formula & space group & case & method & remark & result \\
\hline
Sr$_{2}$TiRuO$_{6}$ & P4/mmm, no. 123 & -2.25% equibiaxial strain in (001) & SevenNet-0 (machine-learned potential) & - & E$_{strained}$ − E$_{unstrained}$ 11.58 meV atom⁻¹; mean biaxial stress (tension positive) -7.035 GPa \\
4H-SiC & P63mc & +1.6% biaxial strain in the (11-20) plane & PET-OMAD-S (machine-learned potential) & - & E$_{strained}$ − E$_{unstrained}$ 8.445 meV atom⁻¹; mean biaxial stress (tension positive) 7.999 GPa \\
rock-salt LiCl & Fm-3m & +1.5% biaxial strain in the (110) plane & MACE-MPA-0 (machine-learned potential) & - & E$_{strained}$ − E$_{unstrained}$ 1.907 meV atom⁻¹; mean biaxial stress (tension positive) 1.152 GPa \\
Zn2SSe & R3m & +2.4% uniaxial strain along [0001], other dimensions held & SevenNet-0 (machine-learned potential) & - & E$_{strained}$ − E$_{unstrained}$ 4.333 meV atom⁻¹; uniaxial stress (tension positive) 2.590 GPa \\
Pb$_{2}$TiSnO$_{6}$ & I4mm, no. 107 & -1% equibiaxial strain in (001) & DFT (PBEsol) & - & E$_{strained}$ − E$_{unstrained}$ 2.030 meV atom⁻¹; mean biaxial stress (tension positive) -2.393 GPa \\
TaNbP2 & Imm2 & +3% biaxial strain in the (100) plane & WC & - & E$_{strained}$ − E$_{unstrained}$ 27.54 meV atom⁻¹; mean biaxial stress (tension positive) 9.249 GPa \\
Rb$_{4}$GeS$_{4}$ & P$\bar{4}$3m, no. 215 & -3% equibiaxial strain in (001) & DFT (PBEsol) & - & E$_{strained}$ − E$_{unstrained}$ 7.354 meV atom⁻¹; mean biaxial stress (tension positive) -1.313 GPa \\
MgCd$_{2}$Zn$_{3}$Se$_{6}$ & P31m, no. 157 & uniaxial [1$\bar{1}$00] strain of +2.4% & DFT (PBEsol) & doubtful: it includes the strain energy of another functional's geometry & E$_{strained}$ − E$_{unstrained}$ -0.209 meV atom⁻¹ \\
ZrSi$_{2}$O$_{6}$ & C222, no. 21 & +3.6% equibiaxial strain in (001) & DFT (PBE) & - & E$_{strained}$ − E$_{unstrained}$ 13.39 meV atom⁻¹; mean biaxial stress (tension positive) 3.549 GPa \\
zinc germanium nitride & R3m, no. 160 & uniaxial [0001] strain of +2% & PET-OMAD-S+D3(BJ) (machine-learned potential) & - & E$_{strained}$ − E$_{unstrained}$ 3.804 meV atom⁻¹; uniaxial stress (tension positive) 5.469 GPa \\
AgCrO2 & C2/m & -0.75% biaxial strain in the (010) plane & SevenNet-l3i5 (machine-learned potential) & doubtful & E$_{strained}$ − E$_{unstrained}$ 1.141 meV atom⁻¹; mean biaxial stress (tension positive) -1.940 GPa \\
Ag$_{3}$Cu$_{3}$Sn$_{2}$ & Pmm2, no. 25 & +1% equibiaxial strain in (001) & PET-OMAD-S (machine-learned potential) & - & E$_{strained}$ − E$_{unstrained}$ 0.632 meV atom⁻¹; mean biaxial stress (tension positive) 0.793 GPa \\
Cs2SnBr2I4 & Imm2 & +1.6% uniaxial strain along [001] & DFT (PBE) & - & E$_{strained}$ − E$_{unstrained}$ 0.295 meV atom⁻¹; uniaxial stress (tension positive) 0.134 GPa \\
aluminum phosphate & I$\bar{4}$, no. 82 & (001) biaxial strain, ε$_{∥}$ = +2%, ε$_{⊥}$ = 0 & PET-MAD-S 1.6 (machine-learned potential) & - & E$_{strained}$ − E$_{unstrained}$ 2.036 meV atom⁻¹; mean biaxial stress (tension positive) 1.005 GPa \\
CuAlTi2O6 & R3 & -1% uniaxial strain along [1-100] & DFT (r2SCAN) & - & E$_{strained}$ − E$_{unstrained}$ 0.766 meV atom⁻¹; uniaxial stress (tension positive) -2.514 GPa \\
Ge2STe & Pm & +1.5% shear strain between [001] and [010] & DFT (LDA) & - & E$_{strained}$ − E$_{unstrained}$ 0.205 meV atom⁻¹; shear stress τ 0.185 GPa \\
MgSnZn$_{2}$O$_{4}$ & P$\bar{4}$2m, no. 111 & uniaxially strained by +1.6% along [001], zero transverse strain & DFT (PBE) & - & E$_{strained}$ − E$_{unstrained}$ 1.198 meV atom⁻¹ \\
Pb$_{3}$Si$_{5}$ & Pmm2, no. 25 & +1% equibiaxial strain in (001) & PET-OMat-S (machine-learned potential) & - & E$_{strained}$ − E$_{unstrained}$ 0.710 meV atom⁻¹; mean biaxial stress (tension positive) 0.431 GPa \\
BC$_{2}$N & P222$_{1}$, no. 17 & (010) biaxial strain, ε$_{∥}$ = -2.4%, ε$_{⊥}$ = 0 & PBE0 & doubtful: it includes the strain energy of another functional's geometry & E$_{strained}$ − E$_{unstrained}$ 16.42 meV atom⁻¹ \\
TiVO$_{4}$ & P2$_{1}$/c, no. 14 & (001) biaxial strain, ε$_{∥}$ = +1.5%, ε$_{⊥}$ = 0 & MACE-MPA-0 (machine-learned potential) & - & E$_{strained}$ − E$_{unstrained}$ 6.285 meV atom⁻¹; mean biaxial stress (tension positive) 5.990 GPa \\
VTa$_{2}$NbC$_{4}$ & Pmm2, no. 25 & uniaxial [100] strain of -1.5% & PET-OMAD-S (machine-learned potential) & - & E$_{strained}$ − E$_{unstrained}$ 2.814 meV atom⁻¹; uniaxial stress (tension positive) -5.816 GPa \\
Al$_{7}$N$_{2}$P$_{3}$As$_{2}$ & Imm2, no. 44 & uniaxial [001] strain of +3% & GFN1-xTB (tight binding) & - & E$_{strained}$ − E$_{unstrained}$ 3.033 meV atom⁻¹; uniaxial stress (tension positive) 1.818 GPa \\
rutile tin dioxide & - & uniaxial [001] strain of -0.75% & DFT (PBE) & - & E$_{strained}$ − E$_{unstrained}$ 0.681 meV atom⁻¹; uniaxial stress (tension positive) -2.162 GPa \\
GaAl2As3 & I-4m2 & -1% biaxial strain in the (001) plane & GFN1-xTB (tight binding) & - & E$_{strained}$ − E$_{unstrained}$ 1.145 meV atom⁻¹; mean biaxial stress (tension positive) -0.827 GPa \\
CdHg2Zn2Te5 & Imm2 & +1.5% uniaxial strain along [100] & Stillinger-Weber (force field) & - & E$_{strained}$ − E$_{unstrained}$ 1.187 meV atom⁻¹; uniaxial stress (tension positive) 0.817 GPa \\
Hf$_{2}$ZrTi$_{2}$N$_{5}$ & Cm, no. 8 & (010) biaxial strain, ε$_{∥}$ = +2.4%, ε$_{⊥}$ = 0 & DFT (PBE) & doubtful & E$_{strained}$ − E$_{unstrained}$ 22.77 meV atom⁻¹ \\
nickel orthotellurate & R3, no. 146 & -3% equibiaxial strain in (0001) & MACE-MPA-0 (machine-learned potential) & - & E$_{strained}$ − E$_{unstrained}$ 21.92 meV atom⁻¹; mean biaxial stress (tension positive) -11.40 GPa \\
Hf$_{2}$SiN$_{4}$ & Fd$\bar{3}$m, no. 227 & +3% equibiaxial strain in (111) & DFT (r2SCAN) & - & E$_{strained}$ − E$_{unstrained}$ 32.23 meV atom⁻¹; mean biaxial stress (tension positive) 14.55 GPa \\
Y$_{2}$SSe$_{2}$ & P$\bar{6}$m2, no. 187 & -1% equibiaxial strain in (0001) & DFT (PBEsol) & - & E$_{strained}$ − E$_{unstrained}$ 3.218 meV atom⁻¹; mean biaxial stress (tension positive) -1.756 GPa \\
orthorhombic BiIr2NbS8 & Pmn21 & (001) in-plane biaxial strain of +2% & r²SCAN+D3(BJ) & - & E$_{strained}$ − E$_{unstrained}$ 10.09 meV atom⁻¹; mean biaxial stress (tension positive) 3.833 GPa \\
rock-salt lanthanum arsenide & - & -3% equibiaxial strain in (001) & revPBE & - & E$_{strained}$ − E$_{unstrained}$ 30.70 meV atom⁻¹; mean biaxial stress (tension positive) -5.898 GPa \\
CaLa2FeO6 & R-3 & -0.5% uniaxial strain along [0001] & PET-OMat-S (machine-learned potential) & - & E$_{strained}$ − E$_{unstrained}$ 0.170 meV atom⁻¹; uniaxial stress (tension positive) -0.833 GPa \\